A P dopant on a Si site paired with a Ga dopant on a Si site (P_Si–Ga_Si) in quartz (silica) [P3221, No. 154] (charge -1, spin 1/2, about C1 symmetry, nucleus: O with 1 Si at 1.61 Å and 1 P at 1.69 Å, 1.69 Å from the atom with the most spin) was studied in HSE (remark: this charge is never the stable one), where its ¹⁷O principal hyperfine coupling constant (smallest in magnitude) equals -122 MHz, its principal component of A(¹⁷O) with the second-largest magnitude equals -124 MHz, its ¹⁷O A-tensor eigenvalue of largest magnitude equals -207 MHz and its core contribution to the ¹⁷O Fermi contact term equals 20.7 MHz.

Within HSE, a Fe dopant on a Ti site (Fe_Ti) in anatase titanium dioxide [I41/amd, No. 141] (charge +1, spin 3/2, about D2d symmetry, nucleus: O with 3 Ti at 1.93 to 1.97 Å, 4.24 Å from the atom with the most spin, mean of 8 alike) (remark: a lower, rearranged state exists) is found to have a ¹⁷O principal hyperfine coupling constant (smallest in magnitude) of 0.09 MHz, a principal component of A(¹⁷O) with the second-largest magnitude of 0.11 MHz, a ¹⁷O A-tensor eigenvalue of largest magnitude of -0.55 MHz and a core contribution to the ¹⁷O Fermi contact term of 0.06 MHz.

Within HSE, a Sr vacancy defect (Vac_Sr) in tetragonal strontium titanate [I4/mcm, No. 140] (charge -1, spin 1/2, about C1 symmetry, nucleus: O with 2 Ti at 1.88 to 2.07 Å and 2 Sr at 2.65 to 2.71 Å, 2.74 Å from the atom with the most spin, mean of 2 alike) (remark: this charge is never the stable one; some of the distortion may be the host's own) is found to have a ¹⁷O principal hyperfine coupling constant (smallest in magnitude) of 0.90 MHz, a principal component of A(¹⁷O) with the second-largest magnitude of 1.00 MHz, a ¹⁷O A-tensor eigenvalue of largest magnitude of -14.1 MHz and a core contribution to the ¹⁷O Fermi contact term of 4.26 MHz.

Si on Hf's site in HfO2 [Pca21] (charge -1, spin 1/2, about C1 symmetry, nucleus: O with 1 Si at 1.70 Å and 2 Hf at 2.09 to 2.24 Å, 1.7 Å from the atom with the most spin) was studied in HSE (remark: the electron may be partly the host's own), where its ¹⁷O principal hyperfine coupling constant (smallest in magnitude) equals -28.2 MHz, its principal component of A(¹⁷O) with the second-largest magnitude equals -28.5 MHz, its ¹⁷O A-tensor eigenvalue of largest magnitude equals -47.3 MHz and its core contribution to the ¹⁷O Fermi contact term equals 4.26 MHz.

Within HSE, interstitial O paired with a Si dopant on a Ga site (O_i–Si_Ga) in beta-gallium oxide (charge 0, spin 1/2, on the Ga site with 4 O at a mean 1.84 Å, about C1 symmetry, nucleus: O with 1 Si at 1.70 Å, part of the defect and with the most spin) (remark: this charge is never the stable one) is found to have a ¹⁷O principal hyperfine coupling constant (smallest in magnitude) of 71.8 MHz, a principal component of A(¹⁷O) with the second-largest magnitude of 73.4 MHz, a ¹⁷O A-tensor eigenvalue of largest magnitude of -267 MHz and a core contribution to the ¹⁷O Fermi contact term of 97.8 MHz.

A Si vacancy defect (Vac_Si) in hafnon (hafnium silicate) (charge -2, spin 1, about C2 symmetry, nucleus: O with 2 Hf at 1.93 to 1.98 Å, 2.58 Å from the atom with the most spin, mean of 2 alike) was studied in HSE (remark: this charge is never the stable one), where its ¹⁷O principal hyperfine coupling constant (smallest in magnitude) equals -4.49 MHz, its principal component of A(¹⁷O) with the second-largest magnitude equals -6.44 MHz, its ¹⁷O A-tensor eigenvalue of largest magnitude equals -11.8 MHz and its core contribution to the ¹⁷O Fermi contact term equals 2.30 MHz.

Sn on Ga's site next to a vacancy of Ga in InGaZnO4 [P2/m] (Ga and Zn ordered in rows, charge -1, spin 1/2, about C1 symmetry, nucleus: O with 3 In at 2.09 to 2.11 Å, 3.17 Å from the atom with the most spin) was studied in HSE (remark: this charge is never the stable one), where its ¹⁷O principal hyperfine coupling constant (smallest in magnitude) equals -0.77 MHz, its principal component of A(¹⁷O) with the second-largest magnitude equals -0.96 MHz, its ¹⁷O A-tensor eigenvalue of largest magnitude equals -14.4 MHz and its core contribution to the ¹⁷O Fermi contact term equals 3.67 MHz.

Within HSE, Zn on Si's site in Si2N2O [Cmc21] (charge +1, spin 3/2, about C1 symmetry, nucleus: O with 1 Si at 1.58 Å and 1 Zn at 1.81 Å, 2.97 Å from the atom with the most spin) (remark: not fully relaxed) is found to have a ¹⁷O principal hyperfine coupling constant (smallest in magnitude) of -0.95 MHz, a principal component of A(¹⁷O) with the second-largest magnitude of -1.85 MHz, a ¹⁷O A-tensor eigenvalue of largest magnitude of -10.3 MHz and a core contribution to the ¹⁷O Fermi contact term of 2.67 MHz.

Within HSE, an Al dopant on a Zr site (Al_Zr) in monoclinic zirconia [P21/c, No. 14] (charge 0, spin 1/2, about C1 symmetry, nucleus: O with 3 Zr at 2.05 to 2.20 Å, 2.77 Å from the atom with the most spin) (remark: a lower, rearranged state exists) is found to have a ¹⁷O principal hyperfine coupling constant (smallest in magnitude) of -1.47 MHz, a principal component of A(¹⁷O) with the second-largest magnitude of -1.78 MHz, a ¹⁷O A-tensor eigenvalue of largest magnitude of -21.5 MHz and a core contribution to the ¹⁷O Fermi contact term of 5.46 MHz.

N on O's site next to a vacancy of O in rutile GeO2 [P42/mnm] (charge +2, spin 1/2, about C2v symmetry, nucleus: O with 3 Ge at 1.88 to 1.90 Å, 3.21 Å from the atom with the most spin, mean of 2 alike) was studied in HSE, where its ¹⁷O principal hyperfine coupling constant (smallest in magnitude) equals -0.69 MHz, its principal component of A(¹⁷O) with the second-largest magnitude equals 1.12 MHz, its ¹⁷O A-tensor eigenvalue of largest magnitude equals 1.15 MHz and its core contribution to the ¹⁷O Fermi contact term equals 0.22 MHz.

A N interstitial (N_i) in bixbyite indium oxide [Ia-3, No. 206] (charge 0, spin 1/2, about C1 symmetry, nucleus: O with 1 N at 1.34 Å and 2 In at 2.07 to 2.34 Å, part of the defect, 1.34 Å from the atom with the most spin) was studied in HSE, where its ¹⁷O principal hyperfine coupling constant (smallest in magnitude) equals 26.5 MHz, its principal component of A(¹⁷O) with the second-largest magnitude equals 29.1 MHz, its ¹⁷O A-tensor eigenvalue of largest magnitude equals -159 MHz and its core contribution to the ¹⁷O Fermi contact term equals 51.7 MHz.

An Al vacancy defect paired with a Ge dopant on an Al site (Vac_Al–Ge_Al) in corundum (alumina) (charge -1, spin 1/2, about C1 symmetry, nucleus: O with 4 Al at 1.87 to 2.02 Å, 2.5 Å from the atom with the most spin) was studied in HSE, where its ¹⁷O principal hyperfine coupling constant (smallest in magnitude) equals 1.81 MHz, its principal component of A(¹⁷O) with the second-largest magnitude equals 1.90 MHz, its ¹⁷O A-tensor eigenvalue of largest magnitude equals -52.4 MHz and its core contribution to the ¹⁷O Fermi contact term equals 14.9 MHz.

Within HSE, La on Zr's site in HfZrO4 [Pc] (polar orthorhombic phase, Hf and Zr in alternate (001) planes, charge 0, spin 1/2, about C1 symmetry, nucleus: O with 1 Hf at 2.08 Å, 1 O at 2.08 Å, 1 Zr at 2.12 Å and 1 La at 2.32 Å, with the most spin) (remark: a lower, rearranged state exists) is found to have a ¹⁷O principal hyperfine coupling constant (smallest in magnitude) of 26.9 MHz, a principal component of A(¹⁷O) with the second-largest magnitude of 27.7 MHz, a ¹⁷O A-tensor eigenvalue of largest magnitude of -234 MHz and a core contribution to the ¹⁷O Fermi contact term of 74.8 MHz.

An O interstitial paired with a C dopant on a N site (O_i–C_N) in beta-silicon nitride [P63/m, No. 176] (charge +2, spin 1/2, on the N site with 3 Si at a mean 1.73 Å, about C1 symmetry, nucleus: O with 1 C at 1.38 Å and 2 Si at 1.78 to 1.81 Å, part of the defect, 1.38 Å from the atom with the most spin) was studied in HSE, where its ¹⁷O principal hyperfine coupling constant (smallest in magnitude) equals 2.34 MHz, its principal component of A(¹⁷O) with the second-largest magnitude equals 4.20 MHz, its ¹⁷O A-tensor eigenvalue of largest magnitude equals -24.9 MHz and its core contribution to the ¹⁷O Fermi contact term equals 4.76 MHz.

A vanadium dopant on a Zn site in ZnO (zinc oxide) (charge +2, spin 1/2, about Cs symmetry, nucleus: O with 1 V at 1.81 Å and 3 Zn at 2.09 to 2.13 Å, 1.81 Å from the atom with the most spin, mean of 2 alike) was studied in HSE, where its ¹⁷O principal hyperfine coupling constant (smallest in magnitude) equals 8.00 MHz, its principal component of A(¹⁷O) with the second-largest magnitude equals -9.47 MHz, its ¹⁷O A-tensor eigenvalue of largest magnitude equals 9.82 MHz and its core contribution to the ¹⁷O Fermi contact term equals -0.01 MHz.

A N dopant on an O site (N_O) in MgO (magnesium oxide) (charge +2, spin 1/2, about C2v symmetry, nucleus: O with 6 Mg at 2.10 to 2.16 Å, 2.72 Å from the atom with the most spin, mean of 4 alike) was studied in HSE (remark: this charge is never the stable one), where its ¹⁷O principal hyperfine coupling constant (smallest in magnitude) equals 1.25 MHz, its principal component of A(¹⁷O) with the second-largest magnitude equals 1.36 MHz, its ¹⁷O A-tensor eigenvalue of largest magnitude equals -11.5 MHz and its core contribution to the ¹⁷O Fermi contact term equals 3.30 MHz.